Computed values

At the DFT-PBEsol level, the V_{Mn}[0] defect (12-fold site) in TiMn12 (C2/m) (26-atom supercell) shows a DOS near EF (about ±0.4 eV) of 1.322 states/eV per atom.

According to HSEsol, a vanadium dopant on a tungsten site (site 1 of 5) in TaW5Mo (Fmm2) (5% V substitution) has a DOS near EF (about ±0.4 eV) of 0.350 states/eV per atom.

At the DFT (r2SCAN) level, the H_{i}[0] defect in Sc2TiMnSi2 (P-4m2) (24-atom supercell) (remark: doubtful) shows a DOS near EF (about ±0.4 eV) of 0.565 states/eV per atom, an electron spin polarization in an energy window around EF of -21.98 %, a net spin magnetisation per cell of 4.707 Bohr magnetons and a maximum atom-resolved spin moment of 3.172 Bohr magnetons.

At the EV93 level, GaBPSb (Cm) shows a DOS near EF (about ±0.4 eV) of 0.059 states/eV per atom.

According to MS0, the Hf_{Zr} defect in Ba2ScZrO6 (Fm-3m) (sublattice concentration 1/4) has a DOS near EF (about ±0.4 eV) of 0.683 states/eV per atom.

At the revTPSS level, Si substituting for Bi in rock-salt LuBi (Fm-3m) (25% Si) shows a DOS near EF (about ±0.4 eV) of 0.348 states/eV per atom.

According to rVV10, VPt3SSe7 (Pm) has a DOS near EF (about ±0.4 eV) of 0.376 states/eV per atom, an electron spin polarization in an energy window around EF of 47.09 % and a maximum atom-resolved spin moment of 1.407 Bohr magnetons.

At the AM05 level, the Y_{Hf} defect (12-fold site) in Hf5Te4 (I4/m) (6.67% Y substitution) shows a DOS near EF (about ±0.4 eV) of 0.605 states/eV per atom.

According to hybrid DFT (HSE06), the Al_{Au} defect in NiAuTe4 (P2/m) (sublattice concentration 1/4) has a DOS near EF (about ±0.4 eV) of 0.408 states/eV per atom.

At the HISS level, Sb substituting for Cu in Ba2CuO3 (Immm) (1 in 5) (remark: doubtful: the cell isn't fully relaxed) shows a DOS near EF (about ±0.4 eV) of 0.094 states/eV per atom.

According to rev-vdW-DF2, Ba substituting for La in LaPdP (P63/mmc) (1 in 8) (remark: doubtful) has a DOS near EF (about ±0.4 eV) of 0.234 states/eV per atom.

According to SCAN+rVV10, BaAgGa3 (I4mm) has a DOS near EF (about ±0.4 eV) of 0.417 states/eV per atom.

At the r²SCAN+rVV10 level, the Cu_{Ru}[0] defect in RuCuAl6 (P2/m) (32-atom supercell) shows a DOS near EF (about ±0.4 eV) of 0.377 states/eV per atom.

According to SCAN+rVV10, Ti13Mo13SiC25 (R3) has a DOS near EF (about ±0.4 eV) of 0.101 states/eV per atom.

At the AM05 level, CaMg6Y (P-6m2) shows a DOS near EF (about ±0.4 eV) of 0.712 states/eV per atom.

At the DFT (r2SCAN) level, the V_{Sn}[0] defect in CaLa2CSn (P4/mmm) (30-atom supercell) shows a DOS near EF (about ±0.4 eV) of 0.388 states/eV per atom.

According to DFT (r2SCAN), Cd substituting for Ag (next to 6 Ag and 6 Cu) in NiAg2Cu5 (R3m) (12.5% Cd) has a DOS near EF (about ±0.4 eV) of 0.407 states/eV per atom.

At the hybrid DFT (HSE06) level, Pd substituting for Ir in Hf2IrAl3 (P63/mmc) (1 in 6) shows a DOS near EF (about ±0.4 eV) of 0.582 states/eV per atom.

According to hybrid DFT (HSE06), the Cr_{V} defect in Mg2VO4 (Fd-3m) (sublattice concentration 1/4) has a DOS near EF (about ±0.4 eV) of 0.000 states/eV per atom, a net spin magnetisation per cell of 5 Bohr magnetons and a maximum atom-resolved spin moment of 1.710 Bohr magnetons.

According to DFT-PBEsol, the Ga_{Au} defect (14-fold site) in Mg4Au3Cu (R-3m) (sublattice concentration 1/12) has a DOS near EF (about ±0.4 eV) of 0.299 states/eV per atom.

At the DFT (r2SCAN) level, the O_{N} defect (next to 3 Ta and 3 Ti) in Ti3TaAl2N2 (P3m1) (sublattice concentration 1/8) shows a DOS near EF (about ±0.4 eV) of 0.435 states/eV per atom.

At the HSEsol level, a neutral Mg vacancy in Mg2PdGa8 (P4/mmm) (33-atom cell) shows a DOS near EF (about ±0.4 eV) of 0.304 states/eV per atom.

At the MS-B86bl level, the Ge_{Sb} defect in ordered Ga0.5Al1.5NSb (Cmm2) (sublattice concentration 1/8) shows a DOS near EF (about ±0.4 eV) of 0.244 states/eV per atom.

According to r²SCAN+SOC, a neutral Mg vacancy (site 1 of 3) in Mg9In4 (I4/m) (39-atom cell) has a DOS near EF (about ±0.4 eV) of 0.372 states/eV per atom.